Nb3 O24 Sc11 (space group P1) by r2SCAN meta-GGA → effective hole mass mh parallel to [110] 4.4 m₀, effective hole mass mh parallel to [11̄0] 34 m₀
Pt4 Si3 Y2 Zn1 (space group P4̄m2) by r2SCAN meta-GGA → volume-normalized absorption cross section of a small nanosphere in water (400–700 nm) 23 μm²/μm³, volume-normalized absorption cross section of a small nanosphere in water (700–1350 nm) 7.0 μm²/μm³
Li2 O6 Os1 Ti1 (space group R3) by r2SCAN meta-GGA → volume per atom 9.8 Å³ per atom
C₇H₆K₃N₃O₄PbS₃ (space group P2₁/m) by r2SCAN+rVV10 → average volume of sulfur atoms by Bader partitioning 31.1 Å^3
Co1 La3 Si3 (space group C2/m) by r2SCAN meta-GGA → PDOS(EF) of lanthanum 5d orbitals per eV per atom of La 0.64, PDOS(EF) of lanthanum 4f orbitals per eV per atom of La 0.063, PDOS(EF) of cobalt 3d orbitals per eV per atom of Co 0.59, PDOS(EF) of silicon 3p orbitals per eV per atom of Si 0.22
F6 Hg2 Re1 (space group Cmmm) by r2SCAN+rVV10 → 5d-projected electron count per Hg site in the occupied bands 10, barycentre of the filled part of the Hg 5d band referenced to the Fermi energy -5.88 eV, 5d-projected electron count per Re site in the occupied bands 4.0, barycentre of the filled part of the Re 5d band referenced to the Fermi energy -5.17 eV, 2p-projected electron count per F site in the occupied bands 5.5, barycentre of the filled part of the F 2p band referenced to the Fermi energy -5.39 eV
Br6 Ca1 K1 V1 (space group C2/c) by r2SCAN+U+rVV10 shifted to the HSE06 gap → direct absorption edge (α = 1 μm⁻¹) 2.88 eV, calculated absorption threshold measured from the band-gap energy 0.20 eV, direct absorption edge (α = 10 μm⁻¹) 4.79 eV, α at 589 nm (direct transitions only) 0.00 per μm, ideal solar conversion efficiency of a 0.5 micron thick PV cell without phonon-assisted absorption 4.5 %
In4 Ti2 Y1 (space group I4/mmm) by r2SCAN meta-GGA → resistivity–mean free path product along the worst axis 27.7 ×10⁻¹⁶ Ω m²